At the PBEsol level, a free-standing 2D crystal of Hf₄Se₃STe₄ (remark: doubtful: it includes the strain energy of another functional's geometry) shows a mixing energy relative to isostructural HfSeTe and HfSTe sheets of -0.280 meV/atom.

At the PBE level, a free-standing 2D crystal of Hf₂SeSTe₂ (remark: doubtful: the cell and its end members may not have kept one structure) shows a mixing energy relative to isostructural HfSeTe and HfSTe sheets of -1.407 meV/atom.